Formula & Symmetry & Theory & Antiferromagnetic transition temperature [K] & Mean-field estimate of the ordering temperature [K] & T$_{CW}$ [K] & Width of the magnon spectrum [meV] & Spin-wave velocity along the fastest direction [km s⁻¹] & Minimum magnon velocity v$_{min}$ [km s⁻¹] \\
\hline
HfTaMoO$_{6}$ & P-31c & r2SCAN+U & 21 & 28 & -16 & 5.3 & 2.5 & 1.7 \\